Computed values

At the r²SCAN level, a Ga vacancy containing 2 extra H near the interface of an amorphous SiO2 film on amorphous InGaZnO4 (distance from interface 1 into the amorphous InGaZnO4: 2.6 Å) (remark: one site in one model; a metastable level in HSE06; the glass itself may hold the carrier; includes a wider rearrangement of the stack; the same calculation in HSE06 missed its lab check) shows a transition level above valence band of amorphous InGaZnO4 (+1/0) of 1.25 eV.